C4H8Li2O8 in P-1 / r²SCAN+rVV10 / hole density of states mass: 9.7 m_e / effective density of valence states at 300 K: 7.5e+20 per cm³ / distance to the next valence band: 0.09 eV